Calculated properties

Task: estimate the r²SCAN+rVV10 result for Se_Cl in ZrCl2I2 (P2/c) (1 out of 12) (remark: doubtful: it includes the strain energy of another functional's geometry).
Answer: substitution energy 2.5 eV

Task: estimate the MACE-MPA-0 (machine-learned potential) result for the (100) surface of V9Ir (C2/m) (18.0 Å film).
Answer: surface energy 3.1 J/m2

Task: estimate the DFT-PBEsol result for As_O (site 3 of 3) in Ba2WO3F4 (Cc) (1 out of 12).
Answer: substitution energy 7.2 eV

Task: estimate the DFT (r2SCAN) result for a neutral Mg-on-Sn antisite in MgIn2SnO6 (R3) (40-atom cell).
Answer: net spin moment of the cell 2 μB and largest spin moment on one atom 0.265 μB

Q: What does DFT (r2SCAN) give for neutral V_Fe (site 4 of 4) in Ta2NbFe8Ga (P3m1) (36-site supercell) (remark: doubtful: the cells may be in different spin or electronic states, so their differences needn't come from the stated change)?
A: The mean outward shift of the defect site's first shell of neighbours is -0.049 Å and the largest shift of a host atom is 0.155 Å.

Q: What does DFT-PBEsol give for VCr2Mn (I4/mmm)?
A: The elastic constant C33 is 511.7 GPa, the elastic constant C44 is 95.24 GPa, the Poisson's ratio (Hill average) is 0.302, the longitudinal speed of sound in a polycrystal is 7.511 km/s, the transverse speed of sound in a polycrystal is 3.998 km/s and the elastic Debye temperature is 592.7 K.

Task: estimate the hybrid DFT (HSE06) result for a (010)-oriented surface of TaNi4Ga (C2/m) (film thickness 11.7 Å).
Answer: work function 4.6 eV

Task: estimate the DFT (LDA) result for Hf_Bi in Na2InBiI6 (R3) (1 out of 4).
Answer: net spin moment of the cell 1.004 μB and largest spin moment on one atom 0.407 μB

Q: What does DFT (r2SCAN) give for MgHgZn2S4 (Cm)?
A: The bulk modulus is 66 GPa.

Q: What does DFT (r2SCAN) give for triple perovskite Ba3CoTa2O9?
A: The density of states within about 0.4 eV of the Fermi level is 0.010 states/eV per atom and the largest spin moment on one atom is 2.673 μB.

Task: estimate the DD-RSH-CAM result for neutral V_N in RaThN2 (P63/mmc) (32-site supercell) (remark: doubtful).
Answer: calculated widest gap near the Fermi level 0.249 eV, calculated gap between filled and empty levels 0.000 eV, net spin moment of the cell 0.500 μB and largest spin moment on one atom 0.032 μB

Q: What does DD-RSH-CAM give for CdZn2O3 (Cc)?
A: The calculated widest gap near the Fermi level is 2.639 eV and the calculated gap between filled and empty levels is 2.639 eV.